Calculated properties

| compound | space group | system | method | wavenumber below which modes carry 50% of the heat in a polycrystal with 100 nm grains [cm^-1] | wavenumber below which modes carry 90% of the heat in a polycrystal with 100 nm grains [cm^-1] |
|---|---|---|---|---|---|
| BaCaGe | Pnma | at 600 K | DFT-r2SCAN | 34 | 101 |
| bismuth chromite | Pnma | calculated at 300 K | r2SCAN+U | 104 | 363 |